Computed values

r2SCAN+rVV10 predicts that a free-standing (011) slab of polar orthorhombic (Pca21) HfO2 with 8 cation layers (bulk P along [001], HF surface density of 3 per 37 Å² on each of the two faces) (remark: not checked against measurements) has a polar displacement at the film center normalized to the bulk value (along the bulk polar direction) of 68 %, a magnitude of the in-plane relative cation–anion displacement in the middle of the slab of 0.204 Å and a relative cation–anion displacement at the centre of the film (positive for cations shifted towards the positive surface) of 0.075 Å.
r2SCAN+rVV10 predicts that a free-standing (011) slab of polar orthorhombic (Pca21) ZrO2 with 8 cation layers (polar axis [001], adsorbates: F⁻ (positive face) and H⁺ (negative face), 1 each per 38 Å²) (remark: not checked against measurements) has a polar displacement at the film center normalized to the bulk value (along the bulk polar direction) of 106 %, a magnitude of the in-plane relative cation–anion displacement in the middle of the slab of 0.217 Å and a relative cation–anion displacement at the centre of the film (positive for cations shifted towards the positive surface) of 0.218 Å.
r2SCAN+rVV10 gives a free-standing (111) slab of polar orthorhombic (Pca21) Hf0.5Zr0.5O2 with 5 cation layers (P along c, Hf and Zr ordered on alternate planes, adsorption of 1 × (Cl⁻ on the positive side, H⁺ on the negative side) per 45 Å²) (remark: not checked against measurements) a polar displacement at the film center normalized to the bulk value (along the bulk polar direction) of 104 %, a magnitude of the in-plane relative cation–anion displacement in the middle of the slab of 0.241 Å and a relative cation–anion displacement at the centre of the film (positive for cations shifted towards the positive surface) of 0.177 Å.